[r²SCAN+rVV10] Hg2CdSe2S in Cmc21: shear modulus = 13 GPa, Young modulus = 37 GPa
[r2SCAN] double perovskite OsLa2NaO6: shear modulus = 55 GPa, Young modulus = 141 GPa
[r2SCAN] DySF in P4/nmm: shear modulus = 64 GPa, Young modulus = 163 GPa
[r2SCAN] W4GeSi7 in P4mm, no. 99: shear modulus = 201 GPa, Young modulus = 466 GPa
[r2SCAN] ThCeO4 in R-3m, no. 166: shear modulus = 85 GPa, Young modulus = 223 GPa
[r²SCAN+rVV10] Th3LaC4 in Pm-3m, no. 221: shear modulus = 61 GPa, Young modulus = 160 GPa
[r2SCAN] WTi3C4 in C2/m, no. 12: shear modulus = 221 GPa, Young modulus = 531 GPa
[r2SCAN] SrB2S4 in P21/c, no. 14: shear modulus = 28 GPa, Young modulus = 71 GPa
[r²SCAN+rVV10] In4Ga3O9(AsO4) in R-3: shear modulus = 71 GPa, Young modulus = 187 GPa
[r²SCAN+rVV10] Zn11Na2S12 in P-4m2, no. 115: shear modulus = 35 GPa, Young modulus = 90 GPa
[r2SCAN] VCsN2 in Fd-3m, no. 227: shear modulus = 50 GPa, Young modulus = 132 GPa
[r2SCAN] double perovskite lanthanum magnesium titanate: shear modulus = 91 GPa, Young modulus = 229 GPa